DFT results

near-interface N_O defect in a-Al2O3/In2O3(001) (bixbyite), 2.5 Å past interface 1 into the bixbyite In2O3 / HSE (remark: one site in one model; a metastable level; this method missed its lab check) / transition level above valence band of bixbyite In2O3 (+3/+2): 1.58 eV / transition level above valence band of bixbyite In2O3 (+2/+1): 1.75 eV / transition level above valence band of bixbyite In2O3 (+1/0): 1.37 eV